Computed values

compound, space group, case, functional, remark, result
(CH₃)₃CN* → CH₃C(CH₂)(CH₃)N* + H* on the Si-terminated Mo₃Si(110) surface, -, -, harmonic transition-state theory on rev-vdW-DF2, this method missed its lab check on barriers, log10 of the forward rate constant in s⁻¹ at 200 °C -0.4; log10 of the forward rate constant in s⁻¹ at 300 °C 1.8; log10 of the forward rate constant in s⁻¹ at 400 °C 3.4; base-10 logarithm of the per-site reverse rate constant in s⁻¹ at 300 °C and unit coverages 4.0
"V_N near the Al₀.₅Ga₀.₅N/GaN(0001) interface, with the Al₀.₅Ga₀.₅N pseudomorphic", -, "d = 6.2 Å from interface 2 into GaN, (0001̄) N-face of GaN abutting Al₀.₅Ga₀.₅N, NN: 4 Ga", DFT-HSE06, one site in one model; this method missed its lab check, "defect level above the GaN VBM for a change of charge from 0 to -1 with atoms frozen in the initial-state geometry 3.84 eV; E_rel (q: 0 → -1, after the vertical transition) 0.66 eV; defect level above the GaN VBM for a change of charge from -1 to 0 with atoms frozen in the initial-state geometry 2.41 eV; E_rel (q: -1 → 0, after the vertical transition) 0.77 eV; total mass-weighted displacement, 0/-1 3.0 amu^½ Å"
amorphous Si₃N₄ with 4.3 NH₂ and 4.3 NH per 100 Å² of surface, -, "reaction [C5H7O2]* + Ru(PhEt)(Et-chd) → [C5H7O2]Ru(PhEt)* + Et-chd (Ru(PhEt)(Et-chd) = (1-ethyl-1,4-cyclohexadiene)(ethylbenzene)ruthenium) at a full inhibitor layer of acetylacetone (enol) (bound by Hacac + NH2* → C5H7O2* + NH3; 3.4 per nm²), less one molecule per cell,, 1.16 nm² supercell, gas pressure 10 Pa", transition-state theory on HSE06-D3(BJ)//r2SCAN+rVV10, not checked against measurements; its edge-sharing tetrahedra may be unusually reactive; no saddle was found; one patch of a glass that a learned potential made; the products lie above the transition state; the slab has a lower form; with estimated vibrations, "log10 of the site-normalized net reaction rate in s⁻¹ at 150 °C, with competing channels neglected -22.5; log10 of the site-normalized net reaction rate in s⁻¹ at 250 °C, with competing channels neglected -17.3; log10 of the site-normalized net reaction rate in s⁻¹ at 350 °C, with competing channels neglected -13.7"
SiC (silicon carbide), P6₃mc, "one In atom replacing one Si atom at the (4,2)-type single Shockley SF on (0001), 6H polytype, Zhdanov notation read towards the Si face, charge state -1", PBEsol on r2SCAN geometries, not checked against measurements, "dopant segregation energy at the site closest to the fault plane, taken from the side of the polar fault with the lower dopant energy, negative values meaning segregation is favored 0.019 eV; minimum segregation energy over sites near the planar fault, for the side of the polar fault on which the defect has the lower energy, negative if bound to the fault -0.043 eV"